First-principles data

Within PBE+D3, In₄GaP₃As₂(112̄0) surface (space group R3m) (4.2 Å thick film) is found to have a computed band gap of 1.69 eV. A slab cut parallel to the (111) plane of CoSi₂ (cobalt disilicide) (thickness ≈ 12 Å) was studied in DFT-LDA, where its D(E) averaged from about 0.2 eV below to about 0.2 eV above E_F equals 0.518 states/eV per atom. A neutral Y vacancy in rock-salt YBi (space group Fm-3m) (32-atom cell) was studied in r2SCAN+SOC, where its D(E) averaged from about 0.4 eV below to about 0.4 eV above E_F equals 0.244 states/eV per atom. Within PBE+D3, ordered Ge₀.₂₅Si₀.₇₅O₂ (space group P2/m) is found to have a computed largest E_g near the Fermi energy of 3.921 eV and a computed E_LUMO − E_HOMO of 3.921 eV.